Crystal & Symmetry & Theory & Remark & Formation energy referenced to the P4mm phases of CsRbCd2Sb2 and CsRbCd2As2 [meV per atom] \\
\hline
CsRbCd2SbAs & Imm2 & HSE06 & - & 8.461 \\
ordered Cs0.5Rb0.5CdSb0.75As0.25 & I4mm, No. 107 & vdW-DF-cx & doubtful: it includes the strain energy of another functional's geometry & 8.502 \\